Simulation summary

| Formula | Space group | System | Method | Remark | E_form [eV per atom] |
|---|---|---|---|---|---|
| La2NiAlO6 | R-3 | - | r²SCAN | - | -3.00 |
| Bi2TiHf3As2 | No. 164 | ordering with P-3m1 symmetry, 0% of pairs unlike | GGA-PBEsol | - | -0.67 |
| HfCs2ClBr5 | No. 107 | - | PET-OMat-S (machine-learned potential) | - | -1.91 |
| Pb2NiGd | No. 129 | - | GGA-PBEsol | - | -0.35 |
| Al2In2As3Sb | No. 42 | - | GGA-PBEsol | - | -0.24 |
| CsGeS3 | No. 2 | - | HSE | doubtful: it includes the strain energy of another functional's geometry | -0.72 |
| Ni4Sc8AgLi3 | No. 139 | - | r²SCAN | - | -0.24 |
| Zr2HfSn2Se10 | P3m1 | - | HSE | doubtful: it includes the strain energy of another functional's geometry | -1.08 |
| CdMgLi2Sb2 | No. 115 | - | GGA-PBEsol | - | -0.46 |
| Al2B2P3As | No. 156 | - | HSE | - | -0.23 |
| Pb3CdS4 | P-43m | - | DFT-LDA | - | -0.37 |
| PdCuLi2K2S4 | No. 8 | - | r2SCAN+D3(BJ) | doubtful: it includes the strain energy of another functional's geometry | -1.01 |
| AlNi5Co | No. 107 | - | r²SCAN | doubtful: it includes the strain energy of another functional's geometry | -0.14 |
| TaLuSe4 | No. 13 | - | DFT-LDA | doubtful: it includes the strain energy of another functional's geometry | -1.02 |
| Ga3Se2 | No. 166 | - | HSE | doubtful: it includes the strain energy of another functional's geometry | -0.33 |
| NiMnSb2 | No. 164 | - | AM05 | not the ground state; doubtful: it includes the strain energy of another functional's geometry | -0.08 |